Simulation summary

When NbN (niobium nitride) (#225) (under uniaxial tension along [100], all other stress components relaxed) is calculated with r2SCAN (remark: in r2SCAN the structure is unstable, or nearly so, even before it's strained), the shortest Nb–N bond length at peak stress among bonds present in the unstrained crystal is 2.16 Å and the largest separation of initially neighbouring niobium and nitrogen atoms at the highest stress reached is 2.48 Å.

We ran ωB97X-D3(BJ) on gaseous Nb(NtBu)(NEt2) (name: (tert-butylimido)(diethylamido)niobium) (remark: a ground state's spin is unsure) and found that its length of the shortest bond between central Nb and ligand N is 1.753 Å, its longest center-to-ligand Nb–N distance is 2.000 Å and its θ(N–Nb–N) is 115 deg.

When gaseous Nb(NEt2)2⁺ (triplet, rearranged, cation of: bis(diethylamido)niobium) is calculated with ωB97X-D3(BJ), the minimum internuclear distance r_min(Nb–N) is 1.903 Å.

When gaseous Nb(NtBu)(NMe2)3 is calculated with PBE0-D3(BJ), the shortest center-to-ligand Nb-N distance is 1.755 Å, the upper end of the range of central Nb to ligand N distances is 2.001 Å, the IAO partial charge of the central Nb atom is 1.36 e and the q(Nb) of the central atom from Bader analysis is 2.41 e.